Simulation summary

fcc Rh Σ11 (113)[1-10] symmetric tilt GB with Mn at the boundary, substituting for Rh, 2.78 solute atoms per nm²; PBEsol + Landauer transport (remark: the same calculation in r2SCAN missed its lab check on pure metals' clean boundaries; what a magnetic solute adds depends strongly on the functional; may not be converged); change in specific resistance relative to the clean grain boundary: 0.068 fΩ m²; areal resistance: 0.269 fΩ m²; electron reflection coefficient R (mean): 38.7 %; Landauer conductance divided by cross-sectional area: 1.436 ×10¹⁵ S/m²
hcp Ru (11-23)[1-100] symmetrical tilt grain boundary containing Co, substituting for Ru, 3.63 solute atoms per nm²; r2SCAN + Landauer transport (remark: this method missed its lab check on pure metals' clean boundaries; the solute changed the boundary's structure; what a magnetic solute adds depends strongly on the functional; the functionals differ on the solute's moment; may not be converged); change in specific resistance relative to the clean grain boundary: -0.015 fΩ m²; areal resistance: 0.634 fΩ m²; electron reflection coefficient R (mean): 52.5 %; Landauer conductance divided by cross-sectional area: 0.8273 ×10¹⁵ S/m²
Sc at the Σ = 9 (221)[1-10] symmetric tilt grain boundary in fcc Cu, substituting for Cu, 5.21 solute atoms per nm²; PBEsol + Landauer transport (remark: the same calculation in r2SCAN missed its lab check on pure metals' clean boundaries; the solute changed the boundary's structure; may not be converged); change in specific resistance relative to the clean grain boundary: 0.239 fΩ m²; areal resistance: 0.485 fΩ m²; electron reflection coefficient R (mean): 35.7 %; Landauer conductance divided by cross-sectional area: 0.7346 ×10¹⁵ S/m²
H_i at the Σ5 (310)[001] STGB in NiAl (CsCl type), 3.86 solute atoms per nm²; PBEsol + Landauer transport (remark: the same calculation in r2SCAN missed its lab check on pure metals' clean boundaries); change in specific resistance relative to the clean grain boundary: 0.098 fΩ m²; areal resistance: 0.653 fΩ m²; electron reflection coefficient R (mean): 39.7 %; Landauer conductance divided by cross-sectional area: 0.6071 ×10¹⁵ S/m²
Cl at the asymmetric 52.2° grain boundary (3 -4 0)/(2 -11 10) (Σ75) in bcc Mo, lowest arrangement found, 2.69 solute atoms per nm²; LAK + Landauer transport (remark: the same calculation in r2SCAN missed its lab check on pure metals' clean boundaries; the solute changed the boundary's structure); change in specific resistance relative to the clean grain boundary: 0.228 fΩ m²; areal resistance: 1.23 fΩ m²; mean probability of electron backscattering into the (3 -4 0) grain for incidence from that grain: 58.6 %; mean probability of electron backscattering into the (2 -11 10) grain for incidence from that grain: 57.9 %; Landauer conductance divided by cross-sectional area: 0.4747 ×10¹⁵ S/m²
Cl at the Σ5 (310)[001] symmetric tilt grain boundary of Ir (fcc), substituting for Ir, 1.07 solute atoms per nm²; r2SCAN + Landauer transport (remark: this method missed its lab check on pure metals' clean boundaries; may not be converged); change in specific resistance relative to the clean grain boundary: 0.003 fΩ m²; areal resistance: 0.792 fΩ m²; electron reflection coefficient R (mean): 61.8 %; Landauer conductance divided by cross-sectional area: 0.7804 ×10¹⁵ S/m²
Cl substituting for Ni at the (110) twin boundary in MnP-type NiSi, 2.94 solute atoms per nm²; PBEsol + Landauer transport (remark: the same calculation in r2SCAN missed its lab check on pure metals' clean boundaries; the solute changed the boundary's structure); change in specific resistance relative to the clean grain boundary: 0.76 fΩ m²; areal resistance: 1.90 fΩ m²; electron reflection coefficient R (mean): 54.0 %; Landauer conductance divided by cross-sectional area: 0.2836 ×10¹⁵ S/m²
CsCl-type RuAl Σ75 (3 -4 0)/(2 -11 10) asymmetric grain boundary (52.2°) decorated with O interstitials, site ranked 66 of 127 from the most stable by a learned potential, 0.75 solute atoms per nm²; r2SCAN + Landauer transport (remark: this method missed its lab check on pure metals' clean boundaries); change in specific resistance relative to the clean grain boundary: 0.011 fΩ m²; areal resistance: 1.35 fΩ m²; mean probability of electron backscattering into the (3 -4 0) grain for incidence from that grain: 64.7 %; mean probability of electron backscattering into the (2 -11 10) grain for incidence from that grain: 64.8 %; Landauer conductance divided by cross-sectional area: 0.4792 ×10¹⁵ S/m²